* AgGe2Te3 (P-1): DFT-HSE06 theoretical smallest direct band-gap energy Eg,dir 1.10 eV, bandgap calculated with spin–orbit coupling (SOC) 0.50 eV
* Cd3Ga2Te6 (No. 5): r2SCAN+rVV10 theoretical smallest direct band-gap energy Eg,dir 1.14 eV